Simulation summary

formula; symmetry; case; theory; remark; maximum zone-center phonon frequency (no LO-TO splitting) [cm-1]
Sc3Na2RbSe6; Cm, no. 8; -; r2SCAN; without LO-TO splitting; 289
Pb2ZrS5Se; P3m1, no. 156; -; rVV10; without LO-TO splitting; 283
Al2Nb3ZrC2; P3m1, no. 156; -; PET-OMAD-S (machine-learned potential); without LO-TO splitting; 643
Zn5Sc; F-43m, no. 216; at the lattice parameters of ScCu5; PBEsol; without LO-TO splitting; 397
Al2In3N3P2; R3m, no. 160; -; PET-OMat-S (machine-learned potential); without LO-TO splitting; 684
MgCa3; Pm-3m, no. 221; -; r2SCAN; without LO-TO splitting; 193
InLiTe2; P-3m1, no. 164; -1.5% strain applied along the [11-20] axis; PET-OMat-S (machine-learned potential); without LO-TO splitting; 216
ordered Ga0.5Al0.5N; P4/mmm, no. 123; -3% strain applied along the [100] axis; PBEsol; without LO-TO splitting; 624
SnBaK2I6; R3, no. 146; +1.6% strain applied along the [11-20] axis; MACE-MPA-0 (machine-learned potential); without LO-TO splitting; 99
Y2MgF8; C2/m, no. 12; -; HSE06; without LO-TO splitting; 596
CaRhGa; P4/nmm; -; r2SCAN; without LO-TO splitting; 238
HfSH2; R3m; -; PET-OMAD-S (machine-learned potential); without LO-TO splitting; 1429
Ge4SF6; R3, no. 146; at p = 1.5 GPa; r2SCAN+D3(BJ); without LO-TO splitting; 512
In2Al2N3P; Cm; +1.5% uniaxial strain along [001]; PBEsol; without LO-TO splitting; 667
Al5InSb6; C222, no. 21; -; PET-OMAD-S (machine-learned potential); without LO-TO splitting; 328
ScLuNa2SeS3; Pm, no. 6; -; PBEsol; without LO-TO splitting; 294